{"formula": "polar o-ZrO₂ with 6.25% of the cations replaced by Y and 1.56% of the O sites left vacant as compensation", "case": "(111) film at -3% biaxial strain, one quasi-random Zr30Y2O63 cell", "xc": "HSE06 on r2SCAN+rVV10 geometries", "remark": "not checked against measurements", "calculated band gap (counting any defect levels) [eV]": 4.8}
{"formula": "the aqueous cleavage of the Si-Cl bond of Si(OSiH3)(OH)2-Cl (a cluster model of SiO2 with leftover Cl) by water (helped by HF)", "case": "3 further explicit waters, etchant at 1 mol/L, an alternative to the lowest path found, direct path with no adduct", "xc": "LC-ωPBE-D3(BJ)/SMD//B3LYP-D4", "remark": "this method missed its lab check", "Gibbs energy barrier at 25 °C (largest rise from the reactants or any minimum reached first) [kJ/mol]": 55.9}
{"formula": "gaseous HfCpMe⁻", "case": "doublet, anion of: (cyclopentadienyl)(methyl)hafnium", "xc": "ωB97X-D3(BJ)", "Hirshfeld charge on the Hf atom [e]": -0.01, "Hirshfeld charge on the cyclopentadienyl ligand [e]": -0.55, "Hirshfeld charge on the methyl ligand [e]": -0.44, "Hirshfeld spin population on the Hf atom": 0.78, "Hirshfeld spin population on the cyclopentadienyl ligand": 0.21, "Hirshfeld spin population on the methyl ligand": 0.00}
{"formula": "ZrCuGe", "sg": "Pnma, #62", "case": "r2SCAN structure, axes b < a < c", "xc": "r2SCAN + spin-orbit coupling", "ballistic conductance per area (across the (001) plane) [×10¹⁵ S/m²]": 0.310, "ballistic conductance per area (across the (100) plane) [×10¹⁵ S/m²]": 0.452, "ballistic conductance per area (across the (010) plane) [×10¹⁵ S/m²]": 0.335, "ballistic conductance per area (across the (110) plane) [×10¹⁵ S/m²]": 0.360, "ballistic conductance per area (across the (101) plane) [×10¹⁵ S/m²]": 0.420, "ballistic conductance per area (across the (011) plane) [×10¹⁵ S/m²]": 0.333}
{"formula": "low-density non-crystalline InGaZnO₄ (mass density 5.24 g/cm³)", "case": "Zn atom (neighbours O at 1.91, 1.98, 2.01 and 2.09 Å; nearest metal Zn at 3.11 Å; 2.3 Å from the defect) at an O vacancy (charge +2; the missing O was bonded to 2 In and 1 Zn; nearest metals In at 2.0 Å, In at 2.1 Å, Zn at 2.3 Å, Ga at 3.1 Å and Zn at 3.2 Å)", "xc": "HSE06 ΔSCF on r2SCAN geometries", "remark": "not checked against measurements; a learned potential made the glass; includes a lasting rearrangement of the glass; without the cell's charged background, about 0.2 eV higher per unit of positive charge", "core-level Zn 2p binding-energy shift (relative to its element's mean in the defect-free film) [eV]": 0.14}
{"formula": "layer of adsorbed SiCl on Si-terminated HfSi(210) (lattice parameters b < c < a)", "case": "1.07 nm² cell", "xc": "RPBE//rev-vdW-DF2", "remark": "not checked against measurements; at best metastable in rev-vdW-DF2; lies above a mixture of thinner and denser layers in rev-vdW-DF2", "mean formation energy per adsorbate (7.5 per nm², against SiH4(g), HCl(g) and H2(g)) [eV]": -0.57}
{"formula": "slab model of the orthorhombic Pca21 Hf₀.₅Zr₀.₅O₂ (001) surface (free-standing, 6 cation layers)", "case": "polar axis c, Hf and Zr in alternate planes, 1×2 cell, with 1 × (OH⁻ added on the positive face and H⁺ added on the negative face) per 53 Å² cell", "xc": "r2SCAN on r2SCAN+rVV10 geometries", "remark": "not checked against measurements; sensitive to the arrangement of H", "vacuum level at the polarization's positive face minus that at its negative face [eV]": 1.03}
{"formula": "indium zinc oxide (amorphous, 1 In per 1 Zn)", "case": "O atom (bonded to 2 In and 2 Zn; 2.91 Å from the defect) at an O vacancy (charge 0; the missing O was bonded to 2 In and 3 Zn; nearest metals Zn at 1.7 Å, In at 2.0 Å, Zn at 2.2 Å, Zn at 2.6 Å and In at 2.6 Å)", "xc": "HSE06 on r2SCAN geometries", "remark": "such values missed their lab check; a learned potential made the glass", "quadrupole coupling C_Q of ¹⁷O [MHz]": -2.10}
{"formula": "α-cristobalite SiO₂(101) at a coverage of 4.9 Cl nm⁻²", "case": "full inhibitor layer of aniline (bound by aniline + Cl* → C6H6N* + HCl), 1.63 nm² cell, 4.9 molecules per nm²", "xc": "rev-vdW-DF2//r2SCAN+rVV10", "remark": "r2SCAN+rVV10 missed its lab check on layers' densities and losses; this layer may not form", "mean reaction energy per molecule [eV]": -0.02, "reaction energy of putting back the most weakly held molecule [eV]": -0.09}
{"formula": "sapphire (alumina)", "case": "substitutional Ru on the Al site (Ru_{Al}), net spin 1 μB at charge -4 and 0 μB at charge -5", "xc": "HSE06", "remark": "one charge is never the lowest (negative U); an unsure charge correction", "transition level above valence band (-4/-5) [eV]": 7.53, "transition level below conduction band (-4/-5) [eV]": 0.58}
{"formula": "amorphous HfO₂ with a surface OH density of 6.7 nm⁻²", "case": "C atom (bonded to 3 H and N; one of 2 alike) of intact adsorbed 1,3-dimethylimidazol-2-ylidene, coverage 0.84 per nm²", "xc": "PBEsol ΔSCF on r2SCAN+rVV10 geometries", "remark": "not checked against measurements; one small patch, and a learned potential made the glass", "core-level C 1s binding-energy shift (relative to C bonded to 3 H and N in gaseous IMe) [eV]": -0.87}
{"formula": "wurtzite AlN with Hf on 6.25% of the cation sites and compensating vacancies on 2.08% of the cation sites", "case": "(0001) film at +3% biaxial strain, one quasi-random Al44Hf3N48 cell", "xc": "PBEsol", "remark": "not checked against measurements", "static permittivity perpendicular to c (at fixed strain)": 9.28, "static permittivity along c (at fixed strain)": 12.05}
{"formula": "CH3CHNC(CH3)NC(CH2)CH3 adsorbed on Ni-terminated δ-Ni2Si(100) (axes b < a < c)", "xc": "optB88-vdW//rev-vdW-DF2", "remark": "the same calculation in rev-vdW-DF2 missed its lab check on binding energies", "harmonic free energy of adsorption at 10 Pa (200 °C) [eV]": -1.39, "harmonic free energy of adsorption at 10 Pa (300 °C) [eV]": -1.05, "harmonic free energy of adsorption at 10 Pa (400 °C) [eV]": -0.70}
{"formula": "gaseous GeCl3(OAc)", "xc": "PBE0-D3(BJ)", "Ge-Cl distance (centre to ligand) [Å]": 2.107, "shortest Ge-O distance (centre to ligand) [Å]": 1.789, "longest Ge-O distance (centre to ligand) [Å]": 2.784, "intrinsic atomic orbital charge on the central Ge [e]": 1.19, "Bader charge on the central Ge [e]": 2.12}
{"formula": "PtAl", "sg": "P2₁3, #198", "case": "free-standing 1.13 nm thick (111) film, 16 atomic layers, unlike faces with the top one Pt-terminated and cut 0.87 Å above the next Al layer, 300 K, current along [10-1]", "xc": "RPBE on rescaled r2SCAN geometries", "remark": "not checked against measurements", "ballistic conductance per width [G₀/nm]": 3.32, "ballistic conductance per cross-sectional area [×10¹⁵ S/m²]": 0.225, "ratio to the bulk's ballistic conductance per area": 0.995, "ratio to the bulk's conductivity (at the same constant relaxation time)": 0.545}
{"formula": "cubic yttrium oxide", "case": "substitutional N on the O site (N_{O}), charge +3, spin 1, about C1 symmetry, nucleus: Y with 5 O at 2.12 to 2.28 Å and 1 N at 2.68 Å, 2.68 Å from the atom with the most spin", "xc": "HSE06", "remark": "this charge is never the stable one", "net spin on the atom (in its Voronoi cell) [electrons]": 0.011, "net p spin on the atom (in its PAW sphere) [electrons]": 0.008, "net d spin on the atom (in its PAW sphere) [electrons]": 0.003, "net f spin on the atom (in its PAW sphere) [electrons]": 0.002}
{"formula": "gas-phase reaction BHBr2 → BHBr + Br", "xc": "a collision-limit estimate on CCSD(T)//PBE0-D3(BJ) with Lindemann falloff", "remark": "not checked against measurements", "log10 of an upper bound on the rate constant in s⁻¹ (300 °C, in 100 Pa of N2)": -26.2}
{"formula": "homogeneous gas reaction InCl₃ + H → InCl₂ + HCl (abstraction by H)", "xc": "r2SCAN-D4//ωB97X-D3(BJ)", "remark": "the same calculation in ωB97M-V missed its lab check on activation energies", "activation enthalpy at 298 K (from separated reactants, doublet path) [kJ/mol]": -21.0}
{"formula": "loss of the I ligand (Al(acac)I* → Al(acac)* + I*) over Al/Ni-terminated NiAl(110)", "case": "acac: acetylacetonate", "xc": "RPBE//rev-vdW-DF2", "remark": "the saddle has no imaginary mode on a rigid slab; an earlier saddle may be higher", "activation barrier from the adsorbed reactant [eV]": 0.09}
{"formula": "cubic indium oxide", "case": "substitutional S on the O site (S_{O}), net spin 1 μB at charge +1 and 0 μB at charge 0", "xc": "HSE06", "remark": "one charge is never the lowest (negative U); the host also self-traps holes; such energies were too low in their lab check", "vertical emission energy if radiative (hole capture at charge 0) [eV]": 0.17, "vertical photoionization energy (hole release from charge +1) [eV]": 2.35}
{"formula": "adsorbed CHOH on ε-TaN(10-11) (N termination)", "xc": "optB88-vdW//rev-vdW-DF2", "remark": "the same calculation in rev-vdW-DF2 missed its lab check; some starts fell apart, so it may be short-lived", "formation energy (against CH4(g), H2O(g) and H2(g)) [eV]": 0.34}
{"formula": "second intermediate in the aqueous cleavage of the Si-O bond of SiF3-OSi(NH2)3 (a cluster model of silicon oxynitride) by HF with H3O⁺", "case": "3 further explicit waters, etchant at 1 mol/L, its parts already together, associative path; at this point: adduct", "xc": "ωB97M-V/SMD//B3LYP-D4", "Si-O Wiberg bond order (bond to the leaving group)": 0.52, "intrinsic atomic orbital charge on the central Si [e]": 1.98, "intrinsic atomic orbital charge on the leaving O [e]": -1.01}
{"formula": "F on O's site in amorphous Ga2O3", "case": "at an O site originally bonded to Ga at 1.85 Å, Ga at 1.85 Å, Ga at 1.96 Å, Fermi level at the conduction band minimum, against ½F2 and ½O2", "xc": "DD-PBE0", "remark": "a learned potential made the glass; not checked against measurements; one site in one model", "formation energy (charge +1) [eV]": 0.19}
{"formula": "layered hexagonal phase of AlN containing magnesium at 25% and tantalum at 12.5% of the cation sites, constrained to stay flat", "case": "clamped to the wurtzite phase's (0001) plane at -1% biaxial strain, one quasi-random Al30Mg12Ta6N48 cell", "xc": "r2SCAN+rVV10", "mean Bader charge of Al [e]": 2.52, "mean Bader charge of Ta [e]": 2.51, "mean Bader charge of Mg [e]": 1.69, "mean Bader charge of N [e]": -2.31}
{"formula": "amorphous InGaZnO_x (In/Ga/Zn molar ratio 1/3/6)", "case": "O atom (bonded to 1 In, 1 Ga and 1 Zn at 1.82 to 2.17 Å), defect-free, quenched sample 1", "xc": "r²SCAN", "remark": "such values missed their lab check; a learned potential made the glass", "quadrupole coupling C_Q of ¹⁷O [MHz]": 4.86, "field-gradient asymmetry η": 0.25}
{"formula": "polar orthorhombic Hf₀.₅Zr₀.₅O₂ with Ce substituting for 6.25% of the cations", "case": "(001) film at -2% biaxial strain, one quasi-random Hf15Zr15Ce2O64 cell", "xc": "r2SCAN+rVV10", "remark": "not checked against measurements", "lattice constant a [Å]": 5.165, "lattice constant b [Å]": 4.965, "lattice constant c [Å]": 5.163}
{"formula": "the gas-phase dissociative electron attachment e⁻ + AgS → Ag⁻ + S", "xc": "r2SCAN-D4//ωB97X-D3(BJ)", "remark": "not checked against measurements", "thermochemical threshold energy at 0 K [eV]": 1.22}
{"formula": "interstitial H in amorphous In-Ga-Zn oxide (In:Ga:Zn = 2:2:1)", "case": "mean over sites", "xc": "HSE06", "remark": "a learned potential made the glass; not checked against measurements; leaves out levels buried in the valence band, so may be too shallow; some of its traps are shallow in r2SCAN, and may ionise in a larger cell", "filled Kohn-Sham defect level relative to the conduction band minimum (charge -1, as a hydroxyl beside two trapped electrons) [eV]": -0.97}
{"formula": "wurtzite CdSe", "sg": "P63mc", "case": "C on Se's site", "xc": "r2SCAN+rVV10", "remark": "this charge state isn't settled", "Bader charge of the C atom (defect charge +2) [e]": -0.67}
{"formula": "BNB* dissociation to BN* + B* at the (211) surface of iridium", "xc": "harmonic transition-state theory on r2SCAN+rVV10//rev-vdW-DF2", "remark": "the same calculation in rev-vdW-DF2 missed its lab check on barriers", "log10 of the forward rate constant in s⁻¹ (200 °C)": 1.0, "log10 of the forward rate constant in s⁻¹ (300 °C)": 3.0, "log10 of the forward rate constant in s⁻¹ (400 °C)": 4.5, "log10 of the backward rate constant in s⁻¹ (300 °C, per site at unit coverages)": -3.8}
{"formula": "the gas-phase dissociative ionization e⁻ + GeFCl3 → GeFCl2⁺ + Cl + 2 e⁻", "xc": "B2GP-PLYP-D3(BJ)//ωB97X-D3(BJ)", "remark": "not checked against measurements", "thermochemical threshold energy at 0 K [eV]": 12.69}
{"formula": "clean (110) surface of tungsten", "case": "reaction Hf(NO3)4 → HfN4O12* (with its ring open) at a full inhibitor layer of aniline (bound by aniline → C6H6N* + ½ H2; 2.0 per nm²), 1.48 nm² cell", "xc": "optB88-vdW//r2SCAN+rVV10", "remark": "not checked against measurements; other bonds change too", "reaction energy (from the separated reactants to the adsorbed products) [eV]": -9.92}